Computed values

According to HSE06 hybrid DFT, NbHf5C6 [No. 164] has a computed bandgap of 0.00 eV.
According to r2SCAN meta-GGA, TaCo2In [Fm-3m] (on the lattice of TaRu2In) has a computed bandgap of 0.00 eV.
According to r2SCAN meta-GGA, Mo3Ni [Pm-3n] (on the lattice of Ta3Ni) has a computed bandgap of 0.00 eV.
According to r2SCAN meta-GGA, Mg2Cd3S4Se [R3m] has a computed bandgap of 1.66 eV.
According to GLLB-SC, InAl2N3 [No. 164] (at 3 GPa) has a computed bandgap of 4.29 eV.
At the HSE06 hybrid DFT level, InGa2B2As5 [No. 160] (at 6 GPa) shows a computed bandgap of 0.34 eV.
According to HISS, Ge2O3 [No. 148] has a computed bandgap of 4.30 eV.
At the DFT-LDA level, Hg2SnSiAs4 [No. 82] (+2% isotropic strain within the (001) plane) shows a computed bandgap of 0.00 eV.
At the BEEF-vdW level, Mg2ScSn [No. 123] (at 2 GPa) shows a computed bandgap of 0.00 eV.
According to HSE06 hybrid DFT, Au5In [No. 12] has a computed bandgap of 0.00 eV.
At the PBEsol+DMFT level, NiCoO2 [No. 166] shows a computed bandgap of 0.00 eV.
According to DD-r²SCANH, LiTlBr2 [No. 63] has a computed bandgap of 4.96 eV.
According to r2SCAN meta-GGA, Cd3SSeTe [No. 44] (same cell size and shape as Hg3SSeTe) has a computed bandgap of 0.92 eV.
At the evGW0@r²SCAN level, Ag3In2GaS6 [No. 12] shows a computed bandgap of 2.15 eV.
At the HSE06 hybrid DFT level, InGaAl3P5 [No. 44] shows a computed bandgap of 2.24 eV.
At the DD-RSH-CAM level, SrAcGaO4 [No. 107] (same cell size and shape as SrAcAlO4) shows a computed bandgap of 6.13 eV.
At the WC level, Sc5FeTe6 [No. 162] shows a computed bandgap of 0.00 eV.
According to evGW0@PBEsol, MgZnCd2Te4 [No. 8] ((010) plane strained biaxially by +3%, remaining dimensions unchanged) has a computed bandgap of 1.62 eV.
At the r²SCAN+D3(BJ)-ATM level, V5Ge [Cmmm] shows a computed bandgap of 0.00 eV.
According to r²SCAN+D3(BJ)+SOC, HfThI8 [No. 119] has a computed bandgap of 1.55 eV.
At the HSE06 hybrid DFT level, Rb2K2SeS [No. 31] shows a computed bandgap of 3.06 eV.
According to DFT-LDA, Cd3Sn3Se2Te4 [No. 12] (same cell size and shape as Pb3Sn3Se2Te4) has a computed bandgap of 0.00 eV.
According to optB86b-vdW, Al2PSb [No. 160] (same cell size and shape as Ga2PSb) has a computed bandgap of 0.42 eV.
At the TASK level, HfZr4Se10 [No. 164] shows a computed bandgap of 1.09 eV.